{"formula": "a (101) superlattice of rutile TiO2 and SnO2", "case": "1 and 3 cation planes in turn, stress-free", "xc": "DFT-PBEsol", "remark": "not checked against measurements", "energy relative to 0.25 rutile TiO2 + 0.75 rutile SnO2 [meV per formula unit]": 67.2}